Computed values

We ran HSE06+D3 on InGaSeS (P-3m1) and found that its E_f is -0.64 eV atom⁻¹.
When CrB₃P₅ (P3m1, no. 156) (compare: mixture) is calculated with RPBE against the same mixture, the ΔE_RPBE vs. competing-phase mixture is 32 meV atom⁻¹.
When Fe₄U₃Ge₄ (Immm, no. 71) is calculated with r2SCAN, the maximum atomic magnetic moment μ_max is 2.69 μ_B, the spontaneous magnetization is 0.14 T and the absolute DOS spin polarization at E_F is 57 %.
We ran r2SCAN on CsLi2Ba2CaF9 (P63/mmc) and found that its density ρ is 4.79 g/cm³ and its cohesion energy is 4.88 eV atom⁻¹.
When Be₂CaN₂ (P3̄m1, no. 164) (compare: structure) is calculated with LDA, the computed E_g (LDA) is 1.80 eV.
When TiMnFe4Si2 (I41/amd) is calculated with PBE, the maximum atomic magnetic moment μ_max is 2.43 μ_B, the spontaneous magnetization is 0.39 T, the absolute DOS spin polarization at E_F is 100 % and the energetic preference for ferromagnetism over the lowest-lying alternative ordering is 54 meV per magnetic atom.
When CaBe3O4 (P-62c) is calculated with a learned potential, the ΔE from this crystal to the lowest-energy alternative found by structure search (both optimized with a machine-learned interatomic potential) is -13 meV atom⁻¹.
When Ba₅OTe₄ (P4/nmm, no. 129) is calculated with r2SCAN, the mean atomic volume is 39.6 Å^3/atom.
We ran r2SCAN+rVV10 on TaZnO₃F (Pc, no. 7) and found that its mean atomic volume is 11.3 Å^3/atom.
When CaMn2O4 (marokite, Pbcm) is measured, the density is 4.63 g/cm³ (single crystal, X-ray density). We ran HSE06 on CaMn2O4 (Fddd) and found that its computed direct gap E_g^dir is 3.72 eV and its density ρ is 4.28 g/cm³.
When AgMnSe₂O₆ (P2₁/c, no. 14) is calculated with r2SCAN, the mean atomic volume is 13.1 Å^3/atom.
We ran r2SCAN on OsCdSrO₅ (C2/c, no. 15) and found that its computed direct gap E_g^dir is 0.37 eV.
When RuCs₂O₂Cl₄ (I4/mmm, no. 139) is calculated with PBE, the computed direct gap E_g^dir is 1.49 eV.
We ran PBE on GaPtTi (P6₃/mmc, no. 194) and found that its density ρ is 11.15 g/cm³, its ΔE vs. competing phases is -102 meV atom⁻¹, its cohesion energy is 5.30 eV atom⁻¹ and its electronic DOS g(E_F) is 0.60 per eV per atom.
When FeLaKO₄ (P4/nmm, no. 129) is calculated with r2SCAN+U, the density ρ is 5.09 g/cm³.
We ran r2SCAN+rVV10 on FeCs₅O₄ (Cmc2₁, no. 36) and found that its computed bandgap is 1.15 eV.
When SnCrLiO₄ (Imma, no. 74) is calculated with r2SCAN+U, the density ρ is 5.10 g/cm³ and the ΔE vs. competing phases is 32 meV atom⁻¹.
When NiMgGe₂O₆ (C2/c, no. 15) is calculated with PBEsol+DMFT at 600 K, the magnetic-ion share of the DOS at whichever edge of that gap has the smaller share is 0.0 %.
We ran HSE06 on HfZnN₂ (P6₃mc, no. 186) and found that its computed bandgap is 3.16 eV.
We ran r2SCAN on CaH₅B (P3m1, no. 156) and found that its mean atomic volume is 8.8 Å^3/atom.
When AlZn₃Mn₄ (Im3̄m, no. 229) is calculated with r2SCAN, the mean atomic volume is 14.3 Å^3/atom.
We ran HSE06 on spinel Sc₂ZnS₄ and found that its E_f is -1.81 eV atom⁻¹.
We ran r2SCAN+rVV10 on OsKO₃ (Fd3̄m, no. 227) and found that its maximum atomic magnetic moment μ_max is 1.08 μ_B, its spontaneous magnetization is 0.00 T and its energetic preference for ferromagnetism over the lowest-lying alternative ordering is -202 meV per magnetic atom.
Measurements on BaTiO3 (tetragonal, P4mm) find a smallest direct gap of 3.05 eV (single crystal, 298 K, from k^2 extrapolation, optical absorption edge). We ran r2SCAN on BaTiO₃ (barium titanium oxide) (R3̄m, no. 166) and found that its computed direct gap E_g^dir is 2.17 eV.
When Sb₂SeS₂ (Pnma, no. 62) is calculated with HSEsol, the E_f is -0.28 eV atom⁻¹.
As measured, BiLaBa2O6 (monoclinic double perovskite, C2/m) has an optical gap of 1.77 eV (powder, diffuse reflectance). We ran HSE06 on BiLaBa₂O₆ (R3̄, no. 148) and found that its computed bandgap is 3.70 eV.
We ran r2SCAN on AgPd₄Mg₄Gd (P4/m, no. 83) and found that its E_f is -0.61 eV atom⁻¹.
When MoNaF₄ (P2/c, no. 13) is calculated with r2SCAN, the computed direct gap E_g^dir is 2.91 eV.
We ran PBE on AlSrBO₄ (Cc, no. 9) and found that its computed bandgap is 4.44 eV.
When LiDySe2 (R-3m) is calculated with r2SCAN, the density ρ is 5.88 g/cm³ and the ΔE vs. competing phases is -54 meV atom⁻¹.
When RhNaO₃ (Pnma, no. 62) is calculated with r2SCAN, the mean atomic volume is 10.6 Å^3/atom.
We ran r2SCAN on CoSr₂B₂O₇ (P4̄2₁m, no. 113) and found that its density ρ is 4.32 g/cm³, its ΔE vs. competing phases is 98 meV atom⁻¹ and its cohesion energy is 5.85 eV atom⁻¹.